Calculated properties

Crystal & Space group & Case & expt. & Theory & Remark & Result \\
\hline
Fe₃Co₂ & I4/mmm, tetragonal & - & - & r2SCAN+rVV10 & doubtful: it includes the strain energy of another functional's geometry & ΔEf -0.11 eV atom⁻¹ \\
La₂Rh₄NiAs₃ & P4̄m2, tetragonal & - & - & LDA & - & total magnetic moment per atom 0.00 Bohr magnetons per atom \\
Na₂ZnSnSe₄ & I4̄2m, tetragonal & at p = 2 GPa & - & r²SCAN & - & directionally averaged hole effective mass (harmonic mean) 0.608 m_0 \\
Mo2IrCu2Pt3 & Pmm2 & - & - & HSE06 & - & calculated band gap Eg 0.00 eV \\
monoclinic gallium(III) sulfide & Cc, monoclinic & shear strain of +1.12% between the [001] and [010] directions & - & LDA & - & directionally averaged hole effective mass (harmonic mean) 1.247 m_0 \\
TiSiP & P4/nmm & - & - & SevenNet-l3i5 (machine-learned potential) & - & mean atomic volume 14.9 Å3/atom \\
H₅NCl₂ & Imm2, orthorhombic & shear strain of +1.8% between the [010] and [001] directions & - & LDA & - & E_strained − E_unstrained 0.031 meV/atom; shear stress σs 0.043 GPa \\
AgSi2AsP2 & Cc & - & - & HSE06 & - & calculated band gap Eg 1.01 eV \\
ZnCdHg₄S₂Se₄ & Cm, monoclinic & - & - & vdW-DF2 & - & ΔEf -0.25 eV atom⁻¹ \\
chromium monoboride & P6₃/mmc, hexagonal & - & CrB (orthorhombic, Cmcm): formation enthalpy -75.4 kJ/mol, or -0.391 eV/atom & RPA@PBEsol & doubtful: it includes the strain energy of another functional's geometry & ΔEf 0.09 eV atom⁻¹ \\
Cd₂HgZnS₄ & Pm, monoclinic & -3% (001) biaxial strain & - & r²SCAN & - & mean atomic volume 23.4 Å3/atom \\
YMgAsO & P4/nmm, tetragonal & - & - & MACE-MPA-0 (machine-learned potential) & - & bulk modulus B 76 GPa \\
K₄InBrCl₄ & Cm, monoclinic & -1.2% (001) biaxial strain & - & SOGGA & doubtful & average electron effective mass 0.61 m_0 \\
Ta₂Mo₅ & R3̄m, rhombohedral & +2% (101̄0) biaxial strain & - & GGA-PBEsol & - & electronic DOS in a window of about ±0.2 eV centered on the Fermi energy 0.476 states/eV per atom; E_strained − E_unstrained 15.40 meV/atom; average in-plane stress (tensile positive) 7.827 GPa \\
AgP₂VS₆ & P2/c, monoclinic & - & - & HSE06+D3(BJ) & - & highest spin moment of any atom 1.883 Bohr magnetons \\
WAu₄ & I4/m, tetragonal & under uniaxial strain of +2% in the [100] direction & - & LDA & doubtful: the average over energy may be far from the value at the Fermi level itself, and can even change the other way & electronic DOS in a window of about ±0.2 eV centered on the Fermi energy 0.986 states/eV per atom \\